First-principles data

Within r²SCAN, Pt3AuHgIn [C2/m] is found to have a magnetization M of 0.00 Bohr magnetons per atom.
Mg3NiP8Si4 [C2] was studied in r²SCAN (remark: the magnetic order is undecided), where its magnetization M equals 0.12 Bohr magnetons per atom.